Computed values

Calculations on glassy Ge0.19Te0.26Se0.55 with r2SCAN with HSE06's shift (remark: a learned potential made the glass) yield a refractive index at 1550 nm of 2.897.

With r2SCAN+rVV10, we obtain for amorphous B44N41H8C7 at 2.928 g/cm³ (remark: a learned potential made the glass; the glass is under strong stress) a specific heat capacity in the harmonic approximation at 500 K of 1.36 kJ/(kg K) and a specific heat capacity in the harmonic approximation at 600 K of 1.53 kJ/(kg K).

Calculations on glassy HfOxNy (O:N = 65:35) with r2SCAN+rVV10 (remark: a learned potential made the glass) yield a mass density (ρ) of 10.0 g/cm³.

With r2SCAN+rVV10, we obtain for glassy Ge0.36Te0.39S0.25 (remark: a learned potential made the glass; its conductivities tend to be high) a minimum thermal conductivity κ_min at 300 K from the Cahill model of 0.30 W m⁻¹ K⁻¹, a Cahill-Pohl minimum thermal conductivity at high temperature of 0.30 W m⁻¹ K⁻¹, a longitudinal acoustic (LA) sound velocity v_LA of 2.51 km/s and a shear wave velocity of 1.41 km/s.

With r2SCAN+rVV10, we obtain for amorphous Ti38Ge33Ta29 oxide (remark: a learned potential made the glass) an average Born dynamical charge of germanium of 3.78 e, an average Born dynamical charge of oxygen of -2.27 e, an average Born dynamical charge of tantalum of 6.07 e and an average Born dynamical charge of titanium of 4.78 e.

Calculations on glassy Si0.49Se0.51 with r2SCAN+rVV10 (remark: a learned potential made the glass) yield a specific heat capacity in the harmonic approximation at 100 K of 0.233 kJ/(kg K), a specific heat capacity in the harmonic approximation at 150 K of 0.303 kJ/(kg K), a specific heat capacity in the harmonic approximation at 200 K of 0.350 kJ/(kg K), a specific heat capacity in the harmonic approximation at 250 K of 0.381 kJ/(kg K), a specific heat capacity in the harmonic approximation at 300 K of 0.402 kJ/(kg K) and a specific heat capacity in the harmonic approximation at 400 K of 0.425 kJ/(kg K).

With r2SCAN with HSE06's shift, we obtain for glassy In0.51Zn0.28Ga0.21O1.36 (remark: a learned potential made the glass) a refractive index at 633 nm of 2.091.

Calculations on glassy Ga0.8Sn0.12Si0.08O1.6 with r2SCAN (remark: a learned potential made the glass) yield a static dielectric constant of 11.135.